r²SCAN run on GaNbO4 (gallium orthoniobate) (Cmcm), on the lattice of LuNbO4 finished: minimum optical phonon frequency ω_min at the Γ point (imaginary modes negative) = -185.2 cm-1, orientationally averaged electronic relative permittivity εr,∞ = 3.673, direction-averaged n(0) = 1.917
WC run on Sr2CN2F2 (P-3m1), +1% uniaxial strain along [1-100], other dimensions held finished: energy difference ΔE with respect to the unstrained lattice = 0.443 meV per atom, axial stress under uniaxial loading (tensile positive) = 0.955 GPa
optB88-vdW run on ZrVAs2 (P63mc), on the lattice of ZrTiAs2 finished: density of electronic states g(E) within roughly 0.2 eV on either side of the Fermi level = 0.968 states/eV per atom, spin polarization around the Fermi energy = 57.05 %, largest atomic spin magnetic moment = 1.779 μB
PBEsol run on Ba2CdF2Se2 (P-4m2) finished: electron band mass = 0.29 m0